PET-OMat-S (machine-learned potential) predicts that Nb2TiVS8 (Cm, #8) (biaxially strained by +1% in the (001) plane) has a volume of 22.3 Å³/atom.
DFT (PBE) predicts that FeCoPdNi (Pmmm, #47) (biaxially strained by +1.5% in the (100) plane) (remark: doubtful) has a mean Fermi velocity of 3.765 10⁵ m/s.
DFT (PBE) gives Sn2SSe (P4/mmm, #123) a volume of 26.4 Å³/atom.
DFT (r2SCAN) gives Hf3TiC4 (Pmmm, #47) (biaxially strained by +2% in the (001) plane) a theoretical band gap of 0.00 eV.
PBE+D3(BJ) gives W2S3Te (P3m1) a lattice constant a of 3.234 Å, a lattice constant c of 12.53 Å, a density of 8.658 g/cm³, a mean distance to the nearest neighbour of 2.466 Å, a shortest distance from W to its first shell of neighbours of 2.407 Å and a longest distance from W to its first shell of neighbours of 2.709 Å.
DFT (PBE) predicts that Ge5SnN8 (Pm) (+0.5% biaxial strain in the (100) plane) has a mean electron effective mass of 0.19 m_e.
vdW-DF-cx predicts that Y2Al2BN5 (R3m, #160) (remark: doubtful: it includes the strain energy of another functional's geometry) has a formation energy of -1.18 eV/atom.
DFT-LDA gives TaNbMo2P4 (Pmm2, #25) a theoretical band gap of 0.00 eV.
DFT (PBE) gives PbSi6C7 (R3m, #160) a volume of 11.5 Å³/atom.
DFT-LDA gives Sn3Si3N8 (R3, #146) (remark: doubtful: it includes the strain energy of another functional's geometry) a formation energy of -0.54 eV/atom.
revPBE predicts that TiNi4As2 (P42/mnm) (-1.5% uniaxial strain along [110]) has a density of states within about 0.4 eV of the Fermi level of 0.792 states/eV per atom.
DFT (PBEsol) gives CdGeAs4C2 (P-6m2) a density of states within about 0.2 eV of the Fermi level of 0.376 states/eV per atom.
PW91 gives Sc2MnS4Cl2 (I4/mmm, #139) (sheared by +1.5% between the [110] and [001] axes) a net magnetic moment of 0.33 μB/atom.
PET-OMat-S (machine-learned potential) predicts that ZrSn3S8 (R-3m, #166) (+2.4% uniaxial strain parallel to [0001]) has a volume of 24.8 Å³/atom.
MACE-MPA-0+D3(BJ) (machine-learned potential) gives SrLaZnTaO6 (F-43m, #216) a volume of 12.9 Å³/atom.
DFT-LDA predicts that TaNbMo2Ni12 (Pmm2, #25) (biaxially strained by -2.25% in the (001) plane) has a lattice constant a of 4.850 Å, a lattice constant b of 8.127 Å, a lattice constant c of 4.500 Å, a density of 10.95 g/cm³, a mean distance to the nearest neighbour of 2.407 Å and a shortest distance from Ta to its first shell of neighbours of 2.426 Å.
DFT (r2SCAN) gives YSc2N3 (Immm, #71) (+1% uniaxial strain parallel to [100]) (remark: without LO-TO splitting) a highest zone-center phonon frequency of 548 cm-1.
PBE+D3(BJ) gives ReSSe (R3m, #160) a lowest optical phonon at the zone centre (negative if imaginary) of 159.3 cm⁻¹.
TPSS predicts that FeVO4 (Cmmm, #65) (remark: doubtful: it includes the strain energy of another functional's geometry) has a formation energy of -1.78 eV/atom. In the lab, FeVO4 (P-1) shows a formation enthalpy of -277.72 kcal/mol (298 K).
DFT (PBEsol) predicts that Mn (Fm-3m, #225) has a density of states at the Fermi level of 1.466 states/eV per atom and a mean Fermi velocity of 4.123 10⁵ m/s.
DFT (PBE) predicts that B2AlP2As (P3m1, #156) has an elastic constant C13 of 44.21 GPa, an elastic constant C33 of 288.4 GPa and an elastic constant C44 of 68.78 GPa.
DFT (PBE) gives MnPtAgGa (F-43m, #216) a net magnetic moment of 1.00 μB/atom.
SevenNet-0 (machine-learned potential) predicts that Sr2HfRuO6 (C2/m, #12) has a formation energy of -2.60 eV/atom.
DFT (PBEsol) gives Au2Ag (P63/mmc) a formation energy of 0.04 eV/atom.